Simulation summary

ωB97M-V//PBE0-D3(BJ) predicts that the gas-phase reaction Mo(iPrCp)2H2 + H2 → Mo(iPrCp)H3 + iPrCpH (remark: not checked against measurements; unsure, as CCSD(T) disagrees; a ground state's spin is unsure) has a ΔH_298K for the reaction of 323.6 kJ mol⁻¹, a Gibbs free energy change of the reaction at 298 K and 1 bar of 285 kJ mol⁻¹, a Gibbs free energy change of the reaction at 500 K and 1 bar of 258 kJ mol⁻¹ and a Gibbs free energy change of the reaction at 700 K and 1 bar of 232 kJ mol⁻¹. ωB97M-V//ωB97X-D3(BJ) predicts that the gas-phase silylation Pt(CH3)3Cp + Si2H6 → Pt(SiH3)(CH3)2Cp + SiH3CH3 (remark: not checked against measurements) has a 298 K reaction enthalpy of -127.0 kJ mol⁻¹, a reaction Gibbs energy Δ<sub>r</sub>G at 100 °C and 1 bar of -123.3 kJ mol⁻¹, a reaction Gibbs energy Δ<sub>r</sub>G at 200 °C and 1 bar of -122.0 kJ mol⁻¹, a reaction Gibbs energy Δ<sub>r</sub>G at 300 °C and 1 bar of -120.6 kJ mol⁻¹ and a reaction Gibbs energy Δ<sub>r</sub>G at 400 °C and 1 bar of -119.1 kJ mol⁻¹. r2SCAN-D4//ωB97X-D3(BJ) predicts that the addition reaction MoOCl<sub>3</sub> + HCl → Mo(OH)Cl<sub>4</sub> in the gas phase (remark: not checked against measurements) has a 298 K reaction enthalpy of -8.5 kJ mol⁻¹. r2SCAN-D4//ωB97X-D3(BJ) gives the gas-phase conversion of SiBr<sub>4</sub> to SiBr<sub>3</sub>Cl via protonolysis by HCl with release of HBr a 298 K reaction enthalpy of -6.7 kJ mol⁻¹.